First-principles data

NaPF6 [Fm-3m], +4.5% biaxial (001) strain at constant perpendicular cell length by DFT (r2SCAN) -> ⟨σ_∥⟩ (tension positive) 2.328 GPa
zinc-blende ZnS [F-43m], +0.8% biaxial strain in the (001) plane by DFT (PBEsol) (remark: doubtful) -> ⟨σ_∥⟩ (tension positive) 0.516 GPa
AlGaO3 [R3m], under biaxial strain of +1.5% in the (0001) plane by rev-vdW-DF2 (remark: doubtful) -> ⟨σ_∥⟩ (tension positive) -1.329 GPa